formula & space group & system & functional & calculated band gap E$_g$ [eV] \\
\hline
RbScGaF$_7$ & Immm & - & vdW-DF2 & 5.22 \\
monoclinic AgFO2Se & P2_1/m & on the lattice of NaSeO2F & r2SCAN meta-GGA & 2.35 \\